First-principles data

tetragonal Sn3CdTe4 (P4/mmm, no. 123) by MACE-MPA-0 (machine-learned potential) → polycrystalline shear modulus in the Voigt-Reuss-Hill approximation 19.51 GPa, Young's modulus (Voigt–Reuss–Hill average) 50.03 GPa, elastic stiffness coefficient c11 62.27 GPa, elastic stiffness coefficient c12 35.86 GPa, elastic stiffness coefficient c13 16.63 GPa, elastic stiffness coefficient c33 82.11 GPa
monoclinic Ta2FeO6 (C2/m, no. 12) by MACE-MPA-0 (machine-learned potential) → polycrystalline shear modulus in the Voigt-Reuss-Hill approximation 51.69 GPa, Young's modulus (Voigt–Reuss–Hill average) 133.0 GPa, highest Γ-point phonon frequency of the simulation cell 843.2 cm^-1, ν_VRH 0.286, vL (polycrystal) 4.843 km/s, transverse wave speed cT in a polycrystalline solid 2.650 km/s
Sc5SiSe4 (I4/m) by PET-OMAD-S (machine-learned potential) → polycrystalline shear modulus in the Voigt-Reuss-Hill approximation 46.67 GPa, Young's modulus (Voigt–Reuss–Hill average) 117.8 GPa, elastic stiffness coefficient c11 175.4 GPa, elastic stiffness coefficient c12 43.57 GPa, elastic stiffness coefficient c13 23.06 GPa, elastic stiffness coefficient c33 212.7 GPa
orthorhombic ordered MoS0.5Te1.5 (Pmn21, no. 31) by rVV10 → polycrystalline shear modulus in the Voigt-Reuss-Hill approximation 27.22 GPa, Young's modulus (Voigt–Reuss–Hill average) 67.10 GPa, ν_VRH 0.233